DFT results

Crystal  Symmetry  Case  Functional  Remark  Result
ZnSiN2  #122  at 600 K  DFT-r2SCAN  -  frequency below which phonons contribute 50% of κL 75 1/cm; frequency below which phonons contribute 90% of κL 150 1/cm
Cu3TaTeSe2S  Cm  -  DFT-r2SCAN  -  vibrational frequency with the highest IR intensity 403 1/cm; maximum IR mode intensity 126 km/mol; infrared intensity sum 256 km/mol; maximum polar LO phonon wavenumber 410 1/cm
HoBi2O4I  #123  -  DFT-r2SCAN  -  root mean square atomic displacement (Ho, ∥ c, 298 K) 0.089 Å; rms displacement of Ho perpendicular to c at 298 K 0.071 Å; root mean square atomic displacement (Bi, ∥ c, 298 K) 0.077 Å; rms displacement of Bi perpendicular to c at 298 K 0.074 Å; root mean square atomic displacement (O, ∥ c, 298 K) 0.095 Å; rms displacement of O perpendicular to c at 298 K 0.080 Å
AgPdF6  P-1  -  DFT-r2SCAN  -  ΔE_hull 0.0 meV/atom; E_coh 2.95 eV/atom; D_calc 5.13 g/cm³
Fe2Ge3O8  #12  -  r2SCAN+U  -  root-mean-square displacement of Fe along one axis at 0 K 0.042 Å; root-mean-square displacement of Ge along one axis at 0 K 0.033 Å; root-mean-square displacement of O along one axis at 0 K 0.051 Å
Mg2HgCdS4  #121  at 300 K  DFT-r2SCAN  -  lattice thermal conductivity 3.9 W/(m K); lattice contribution to thermal conductivity in the isotopically pure limit 4.0 W/(m K); polycrystalline lattice thermal conductivity (100 nm grain size) 2.5 W/(m K); lattice thermal diffusivity αL 2.5 mm²/s; isochoric heat capacity Cv 1.56 MJ/(m³ K); heat-capacity-weighted anharmonic phonon linewidth as a percentage of frequency 2.3
SrAg2Si2  #139  n-type carriers  r2SCAN + spin-orbit coupling  The undoped crystal's own electrons and holes change the coefficient by 10 μV/K or more up to 10²¹ per cm³ at 300 K, up to 10²¹ at 600 K and up to 10²¹ at 900 K, and the second set's often at heavier doping and lower temperature too. Those values, of which some even have their sign reversed, hang on the overlap, and on giving electrons and holes the same relaxation time. r2SCAN can close a real gap  Seebeck coefficient at 300 K and a carrier concentration of 1e+18 cm⁻³ 0 uV/K; Seebeck coefficient at 300 K and a carrier concentration of 1e+19 cm⁻³ 0 uV/K; Seebeck coefficient at 300 K and a carrier concentration of 1e+20 cm⁻³ 0 uV/K; Seebeck coefficient at 300 K and a carrier concentration of 1e+21 cm⁻³ 0 uV/K
HfTi2Pd4Sb4  #121  -  DFT-r2SCAN  signs depend on the cell's orientation  piezoelectric coefficient d14 -1.8 pC/N; piezoelectric coefficient d36 -0.9 pC/N